{"compound": "Ag2ZnF5", "space_group": "#9", "method": "r2SCAN", "electrons per atom (filled shells, Ag 4d)": 9.6, "band centre from the valence band top (filled shells, Ag 4d) [eV]": -1.88, "electrons per atom (filled shells, Zn 3d)": 9.9, "band centre from the valence band top (filled shells, Zn 3d) [eV]": -4.10, "electrons per atom (filled shells, F 2p)": 5.7, "band centre from the valence band top (filled shells, F 2p) [eV]": -3.82}
{"compound": "Cu2HfGa", "space_group": "#194", "method": "r2SCAN", "electrons per atom (filled shells, Ga 4p)": 2.8, "band centre from the Fermi level (filled shells, Ga 4p) [eV]": -3.24}
{"compound": "NiRhTe4", "space_group": "#12", "method": "r²SCAN+rVV10", "electrons per atom (filled shells, Ni 3d)": 8.8, "band centre from the Fermi level (filled shells, Ni 3d) [eV]": -2.49, "electrons per atom (filled shells, Rh 4d)": 8.4, "band centre from the Fermi level (filled shells, Rh 4d) [eV]": -2.77, "electrons per atom (filled shells, Te 5s)": 1.9, "band centre from the Fermi level (filled shells, Te 5s) [eV]": -11.66}
{"compound": "Ca3Pd2Cu7", "space_group": "#166", "method": "r2SCAN", "electrons per atom (filled shells, Pd 4d)": 9.6, "band centre from the Fermi level (filled shells, Pd 4d) [eV]": -2.89, "electrons per atom (filled shells, Cu 3d)": 9.8, "band centre from the Fermi level (filled shells, Cu 3d) [eV]": -3.07}